Calculated properties

compound  space group  system  functional  result
(110)-oriented ZrCoCu surface  No. 74  -  r²SCAN  surface energy 1.99 J/m²
rock-salt InP  Fm-3m  interstitial H  r²SCAN  binding energy of one added H atom -0.33 eV; volume that one added H atom takes up 7.7 Å³; change of the cell's net moment with one H atom added 0.00 μB
NaHf₂N₃  No. 164  -  r²SCAN  volume 12.6 Å³ per atom
(201̄)-oriented Ba₄InI₃ surface  No. 13  -  r2SCAN+rVV10  work function 2.48 eV